Computed values

La2Rh4CuGa3 (P-4m2) / r²SCAN / hyperbolic spectral bandwidth Δ(ħω) 0.00 eV / ⟨ε_2^inter⟩ (800–2500 nm) 38